Simulation summary

When alpha-divanadium pentoxide (T/K = 300) is calculated with r2SCAN+rVV10, the κ-weighted median phonon group velocity for transport along the most conductive direction is 3.1 km s⁻¹ and the κ-weighted median phonon lifetime for transport along the most conductive direction is 4.5 ps.